Calculated properties

| crystal | space group | system | theory | compression modulus [GPa] | observed |
|---|---|---|---|---|---|
| Ni5CuSiAs2 | Amm2 | - | r2SCAN meta-GGA | 173 | - |
| GdPt5 | P6/mmm | - | DFT (PBE) | 185 | - |
| Cs3NaPb8O18 | C2/m | - | r²SCAN+rVV10 | 68 | - |
| LiRh2Si2 | P4/mbm | - | r2SCAN meta-GGA | 180 | - |
| RaPr2W2O10 | Ccce | - | r2SCAN meta-GGA | 88 | - |
| BaTi(BO3)2 | P6_3/m | - | r²SCAN+rVV10 | 112 | - |
| Ce2Rh6B | Fm-3m | NSP calculation | r2SCAN meta-GGA | 194 | - |
| Al2SiCN2 | Cmc21 | - | r2SCAN meta-GGA | 214 | - |
| TlCl | Cmcm | - | r²SCAN+rVV10 | 24 | TlCl (CsCl type, Pm-3m): bulk modulus 24.04 GPa (single crystal, 300 K, adiabatic, ultrasonic pulse) |
| EuSiF6 | R-3 | - | r2SCAN meta-GGA | 17 | - |
| ReSbO6 | R-3 | - | r2SCAN meta-GGA | 72 | - |
| TbB3O6 | R3 | - | DFT (PBE) | 163 | - |
| antifluorite Rb2Te | - | - | r²SCAN+rVV10 | 13 | - |
| marcasite NaO2 | - | - | r²SCAN+rVV10 | 38 | - |
| ScAlCO | P6_3mc | - | r2SCAN meta-GGA | 185 | - |
| YIrPtGa2 | P4/nmm | NSP calculation | DFT (PBE) | 135 | - |